Compound  Space group  Functional  Atomic volume [Å3/atom]
ordered Hg₀.₅Cd₀.₅Te₀.₅Se₀.₅  No. 160  r²SCAN+rVV10  31.6
La3CoZn  P21/m  r²SCAN  27.9
KSrNb2O6  P4/mmm  r²SCAN  12.9
Zr₃Ni₄As₄  No. 71  r²SCAN  15.1